Computed values

According to r2SCAN+rVV10, the ligand transfer F* + SiHCl(CH3)2 → H* + SiFCl(CH3)2, which hands H to a top Zr atom (originally bonded to 5 F and 3 O) on fluorinated m-ZrO2(-111), F areal density 18.0 × 10¹⁴ cm⁻² (1.33 nm² cell) (remark: the starting site has a lower form; the surface is metastable, as it has a lower form) has a Bader charge of the reacting Zr atom at the transition state of 2.65 e, a Bader charge of the reacting F atom at the transition state of -0.84 e, a Bader charge of the reacting Si atom at the transition state of 3.00 e and a Bader charge of the reacting H atom at the transition state of -0.49 e.

According to HSE06, the W_{Hf}–La_{Hf} complex in monoclinic hafnium oxide (charge +2, spin 1/2, about C1 symmetry, nucleus: La with 7 O at 2.30 to 2.42 Å, part of the defect, 4.38 Å from the atom with the most spin) has a net spin on the atom (in its Voronoi cell) of 0.021 electrons, a net s spin on the atom (in its PAW sphere) of 0.003 electrons, a net p spin on the atom (in its PAW sphere) of 0.014 electrons, a net d spin on the atom (in its PAW sphere) of 0.003 electrons and a net f spin on the atom (in its PAW sphere) of 0.003 electrons.

At the PBEsol at r2SCAN's lattice level, the N_{C}–Mg_{C} complex in cubic diamond (carbon) (charge -1, C3v symmetry, atom: the defect's N, with 3 C and 1 Mg as neighbours) shows a single-atom (Einstein) wavenumber (stiffest axis, with all other atoms held) of 922 cm-1.

At the r2SCAN+rVV10 level, the etch step *Zn + *OH + HF(g) + NH3(g) → *Zn-F + H2O(g) + NH3(g) (HF turning OH into H2O, with NH3 as the proton's relay, with its F going to Zn) on amorphous InGaZnO4 with 6.9 OH per nm² (1.16 nm² cell) (remark: one patch of a glass that a learned potential made; the saddle covers only a later part of the step; the surface is metastable, as it has a lower form) shows a Bader charge of the reacting In atom at the transition state of 1.99 e, a Bader charge of the reacting O atom at the transition state of -1.25 e, a Bader charge of the reacting F atom at the transition state of -0.79 e and a Bader charge of the reacting N atom at the transition state of -1.15 e.

According to r2SCAN with semicore states, an In atom (bonded to 6 O at 2.12 to 2.31 Å) in amorphous InGaZnO_x (In/Ga/Zn molar ratio 1/4/1) (defect-free, quenched sample 6) (remark: such values missed their lab check, which had only other elements; a learned potential made the glass) has a quadrupole coupling C_Q of ¹¹⁵In of -152 MHz.

At the harmonic transition-state theory on RPBE//rev-vdW-DF2 level, the reaction Rh(C2H4)2(Cp)* → Rh(cyclo[CCHCHCHCH])(C2H4)2* + H* on Rh(211) (remark: an adsorbate's ring lies on the surface, and has nearly left its metal; the barrier may be far too high, as the path may not begin at the reactant's lowest pose; only an estimate, as no saddle converged) shows a log10 of the forward rate constant in s⁻¹ (200 °C) of 8.5, a log10 of the forward rate constant in s⁻¹ (300 °C) of 9.4, a log10 of the forward rate constant in s⁻¹ (400 °C) of 10.1 and a log10 of the backward rate constant in s⁻¹ (300 °C, per site at unit coverages) of -4.8.

At the r2SCAN level, titanium diffusion along the CSL heterointerface of Rh(111) and Ta-terminated TaN(0001) in the WC structure (matched at 16:13 surface cells, rotated by 13.9°, TaN strained by 1.5% and 1.5%) (remark: this method missed its lab check; an idealized interface) shows an energy of the substitutional Ti above the most stable state of Ti there of 0.00 eV and an energy of the pair of substitutional Ti and a vacancy on Rh sites above the most stable state of Ti there of 1.26 eV.

At the LAK on r2SCAN geometries level, an O atom (bonded to 1 In and 3 Zn; 3.60 Å from the defect) at interstitial H (charge -1; as H on metal; nearest metals Zn at 1.7 Å, Zn at 1.7 Å, Zn at 2.6 Å, In at 2.6 Å and In at 3.3 Å) in amorphous In-Zn oxide (In:Zn = 1:5) (remark: such values missed their lab check; a learned potential made the glass; usually not the lowest form at this charge) shows a quadrupole coupling C_Q of ¹⁷O of 2.50 MHz.